compound & symmetry & method & result \\
\hline
KGaH2 & Cmcm & r²SCAN & mean Bader charge (K) 0.82 e; mean Bader charge (Ga) 0.25 e; mean Bader charge (H) -0.53 e \\
La3RhGa & C2/m & r²SCAN & mean Bader charge (La) 1.00 e; mean Bader charge (Rh) -1.62 e; mean Bader charge (Ga) -1.38 e \\
Sc$_{4}$HfIr$_{5}$ intermetallic & No. 123 & r²SCAN & mean Bader charge (Sc) 1.63 e; mean Bader charge (Hf) 1.81 e; mean Bader charge (Ir) -1.67 e \\
C$_{4}$H$_{11}$B$_{10}$ClNO$_{3}$Re & No. 1 & r2SCAN+rVV10 & mean Bader charge (N) 0.06 e; mean Bader charge (H) -0.47 e; mean Bader charge (Re) 1.47 e; mean Bader charge (B) 0.89 e; mean Bader charge (C) -0.47 e; mean Bader charge (O) -0.88 e \\
AlGeTe$_{3}$ & No. 36 & r2SCAN+rVV10 & mean Bader charge (Al) 1.96 e; mean Bader charge (Ge) 0.48 e; mean Bader charge (Te) -0.81 e \\
RbAgIBr$_{6}$ & No. 44 & r2SCAN+rVV10 & mean Bader charge (Rb) 0.84 e; mean Bader charge (Ag) 0.62 e; mean Bader charge (I) 0.79 e; mean Bader charge (Br) -0.37 e \\
Ca$_{2}$Pd$_{3}$GeSi$_{4}$ & No. 115 & r²SCAN & mean Bader charge (Ca) 1.41 e; mean Bader charge (Pd) -1.10 e; mean Bader charge (Ge) -0.27 e; mean Bader charge (Si) 0.19 e \\
CaLaAgTe2Se & Cmcm & r2SCAN+rVV10 & mean Bader charge (Ag) 0.03 e; mean Bader charge (Ca) 1.52 e; mean Bader charge (La) 1.74 e; mean Bader charge (Te) -1.07 e; mean Bader charge (Se) -1.15 e \\
Hg2Ge2AsP3 & C2 & r²SCAN & mean Bader charge (Hg) 0.21 e; mean Bader charge (Ge) 0.71 e; mean Bader charge (As) -0.35 e; mean Bader charge (P) -0.50 e \\
ruthenium zinc silicide (Ru$_{2}$ZnSi) & No. 63 & r²SCAN & mean Bader charge (Ru) -0.56 e; mean Bader charge (Zn) 0.43 e; mean Bader charge (Si) 0.70 e \\
NiPd$_{8}$Au$_{2}$ intermetallic & No. 2 & r²SCAN & mean Bader charge (Ni) 0.48 e; mean Bader charge (Pd) -0.01 e; mean Bader charge (Au) -0.19 e \\
AgAl$_{7}$ intermetallic & No. 2 & r²SCAN & mean Bader charge (Ag) -1.12 e; mean Bader charge (Al) 0.16 e \\
Na2ZrSeS2 & C2/m & r²SCAN & mean Bader charge (Na) 0.86 e; mean Bader charge (Zr) 2.20 e; mean Bader charge (Se) -1.30 e; mean Bader charge (S) -1.31 e \\
Sc4B3C4 & Cmmm & r²SCAN & mean Bader charge (Sc) 1.76 e; mean Bader charge (B) 0.79 e; mean Bader charge (C) -2.35 e \\
europium palladium silicide (EuPdSi) & No. 198 & r²SCAN & mean Bader charge (Eu) 1.35 e; mean Bader charge (Pd) -1.43 e; mean Bader charge (Si) 0.08 e \\
Rb$_{2}$NaZrOF$_{5}$ & No. 107 & r²SCAN & mean Bader charge (Rb) 0.90 e; mean Bader charge (Na) 0.90 e; mean Bader charge (Zr) 2.70 e; mean Bader charge (O) -1.28 e; mean Bader charge (F) -0.82 e \\
ScRu3Ga2 & Cmmm & r²SCAN & mean Bader charge (Sc) 1.52 e; mean Bader charge (Ru) -0.73 e; mean Bader charge (Ga) 0.33 e \\
C$_{10}$H$_{9}$BrCuNS & No. 2 & r2SCAN+rVV10 & mean Bader charge (N) -1.31 e; mean Bader charge (H) 0.06 e; mean Bader charge (Cu) 0.52 e; mean Bader charge (C) 0.05 e; mean Bader charge (S) 0.27 e; mean Bader charge (Br) -0.60 e \\
At4Cl & P1 & r2SCAN+rVV10 & mean Bader charge (At) 0.13 e; mean Bader charge (Cl) -0.52 e \\
Ba$_{3}$InGa$_{4}$ intermetallic & No. 12 & r²SCAN & mean Bader charge (Ba) 1.16 e; mean Bader charge (In) -1.06 e; mean Bader charge (Ga) -0.61 e \\
magnesium rhodium iridium silicide (Mg$_{4}$RhIrSi$_{2}$) & No. 187 & r²SCAN & mean Bader charge (Mg) 1.55 e; mean Bader charge (Rh) -2.77 e; mean Bader charge (Ir) -3.45 e; mean Bader charge (Si) 0.01 e \\
calcium manganese zirconium oxide (Ca$_{2}$MnZrO$_{6}$) & No. 14 & r2SCAN+U & mean Bader charge (Ca) 1.60 e; mean Bader charge (Mn) 2.04 e; mean Bader charge (Zr) 2.61 e; mean Bader charge (O) -1.31 e \\
Mg$_{6}$NiBi$_{2}$ intermetallic & No. 189 & r²SCAN & mean Bader charge (Mg) 1.45 e; mean Bader charge (Ni) -4.54 e; mean Bader charge (Bi) -2.08 e \\
dysprosium zinc germanide (Dy$_{4}$Zn$_{5}$Ge$_{6}$) & No. 36 & r²SCAN & mean Bader charge (Dy) 1.56 e; mean Bader charge (Zn) 0.12 e; mean Bader charge (Ge) -1.14 e \\